monoclinic VOF$_{2}$·H$_{2}$O (Pc); r2SCAN+rVV10; cell volume per atom 9.6 Å³/atom
rhombohedral CdMn$_{3}$O$_{6}$ (R3); r2SCAN+U; theoretical density 5.74 g/cm3; decomposition energy (negative if stable) 33 meV/atom
cubic Na$_{3}$AsS$_{4}$ (I$\bar{4}$3m); HSE06 hybrid DFT; calculated energy gap 2.69 eV
V3CrSiB4 (Pmmn), no spin; DFT (PBE); bulk modulus K 261 GPa
triclinic LiBiP$_{2}$O$_{7}$ (P1); r2SCAN meta-GGA; electronic contribution to the dielectric constant from r2SCAN 3.15
monoclinic Cs$_{2}$NaCu$_{3}$F$_{12}$ (C2); r2SCAN meta-GGA; largest local moment 1.17 μB; saturation magnetic polarisation J$_{s}$ 0.00 T; min(E$_{non}$-FM) − E$_{FM}$ -120 meV per magnetic atom
tetragonal BaSrMn$_{4}$P$_{4}$ (P4/mmm), transition: Néel; PBE+U linear response, mean field; Néel temperature in the mean-field approximation (linear response) 963 K
rhombohedral Zn$_{2}$VMoO$_{6}$ (R3); r2SCAN meta-GGA; net magnetization 0.30 μB per atom
orthorhombic La$_{3}$BN$_{4}$ (Pnma); r2SCAN meta-GGA; cell volume per atom 15.7 Å³/atom
monoclinic FeCo$_{5}$Ge$_{4}$ (Cm); DFT (PBE); net magnetization 0.41 μB per atom
trigonal Cs$_{2}$LiAlH$_{6}$ (P$\bar{3}$m1); r2SCAN meta-GGA; heat of formation -0.38 eV per atom
tetragonal K$_{2}$SrSn$_{4}$ (I4/mcm); r2SCAN meta-GGA; calculated energy gap 0.00 eV